Computed values

Q: What does r2SCAN with spin-orbit coupling in second variation give for Fe4MnVSi2 [R-3m, No. 166]?
A: The orbital moment mL of the most magnetic atom calculated with r²SCAN is 0.010 μ_B.

Q: What does diffusion Monte Carlo on cohesion (with LDA's fixed nodes, against r2SCAN) give for ScHBr2 [P6_3/mmc, No. 194]?
A: The diffusion Monte Carlo correction to the cohesive energy is 0.02 eV per atom.

Task: estimate the DFT-HSE06 result for As2TeS2 [C2, No. 5].
Answer: calculated Eg (direct) 1.76 eV

Q: What does DFT-r2SCAN give for PtAsP [P2_13, No. 198]?
A: The G-modulus is 115 GPa and the E-modulus is 282 GPa.